First-principles data

r²SCAN run on MgRh2B2 (No. 70) finished: Mg-site Vzz = 1.49 ×10²¹ V/m², EFG asymmetry parameter η at the Mg site = 0.76, Mg NQCC (absolute value) = 7.19 MHz, highest pure quadrupole resonance frequency of magnesium = 1.98 MHz, Rh-site Vzz = 11.9 ×10²¹ V/m², EFG asymmetry parameter η at the Rh site = 0.54